Computed values

crystal; symmetry; case; theory; remark; E_surf [J/m^2]
CrSi2-type Sn2Hf(0001) surface; -; d_slab = 7.6 Å; r²SCAN; doubtful: it includes the strain energy of another functional's geometry; 1.28
CoFe2O3(001) surface; I4/mmm; d_slab = 6.3 Å; GGA-PBEsol; -; 0.73
Al2Ga3AsSb4(100) surface; Imm2; d_slab = 4.3 Å; SevenNet-0 (machine-learned potential); -; 0.34
TiBi2MgO6(11-20) surface; R-3; d_slab = 11.3 Å; LAK; doubtful: it includes the strain energy of another functional's geometry; 1.01
AlGaIn2N4(010) surface; Cm; d_slab = 6.7 Å; GGA-PBE; -; 1.39
SnCdTe3(11-20) surface; R3m; d_slab = 4.4 Å; GGA-PBE; -; 0.01
YCN; C2/m; (010) surface, 9.3 Å film; rev-vdW-DF2; doubtful: it includes the strain energy of another functional's geometry; 1.43
ZnCdMg2S4(11-20) surface; P3m1; d_slab = 4.0 Å; RPBE; doubtful: it includes the strain energy of another functional's geometry; 0.36